First-principles data

HISS predicts that C$_{7}$H$_{4}$Cl$_{2}$O [P2$_{1}$] ((001) in-plane biaxial strain of +1.5%) (remark: doubtful) has a reciprocal of the direction-averaged inverse hole effective mass of 2.925 m₀.
SCAN gives ScBN2 [R3m] (remark: doubtful) a reciprocal of the direction-averaged inverse hole effective mass of 0.728 m₀.
DFT-PBEsol gives zirconium germanate [P2$_{1}$/c] a reciprocal of the direction-averaged inverse hole effective mass of 1.896 m₀.
r²SCAN+D3(BJ) predicts that S$_{4}$TeTl$_{2}$ [C2/m] has a reciprocal of the direction-averaged inverse hole effective mass of 0.523 m₀, a Voigt–Reuss–Hill shear modulus of 10.24 GPa, a Young's modulus (Voigt–Reuss–Hill average) of 26.28 GPa and an isotropic Poisson ratio (VRH) of 0.284.
DFT-r2SCAN predicts that ordered Cd$_{0.25}$Hg$_{0.25}$Zn$_{0.5}$S [P1] has a reciprocal of the direction-averaged inverse hole effective mass of 0.341 m₀ and an energy relative to the I$\bar{4}$ ordering of 14.53 meV per atom.
GLLB-SC gives silver thiogallate [P3m1] a reciprocal of the direction-averaged inverse hole effective mass of 0.593 m₀.
LAK predicts that beta-GeO$_{8}$P$_{2}$Sr (remark: doubtful) has a reciprocal of the direction-averaged inverse hole effective mass of 1.921 m₀.
EV93 predicts that C$_{8}$H$_{6}$Cl$_{4}$ [P$\bar{1}$] (remark: doubtful) has a reciprocal of the direction-averaged inverse hole effective mass of 5.299 m₀.
r²SCAN+D3(BJ) predicts that C$_{5}$H$_{4}$P$_{2}$O$_{3}$Se$_{2}$ [P$\bar{1}$] (at 2 GPa) has a reciprocal of the direction-averaged inverse hole effective mass of 1.611 m₀.
AM05 gives C$_{3}$H$_{9}$Br$_{2}$IS [C2/c] (remark: doubtful) a reciprocal of the direction-averaged inverse hole effective mass of 3.883 m₀.
r²SCAN+SOC gives 1T-CCl$_{2}$Sc$_{2}$ [P$\bar{3}$m1] (remark: doubtful) a reciprocal of the direction-averaged inverse hole effective mass of 1.034 m₀.
DFT-r2SCAN gives CdN$_{4}$SrTi$_{2}$ [P4mm] a reciprocal of the direction-averaged inverse hole effective mass of 0.506 m₀.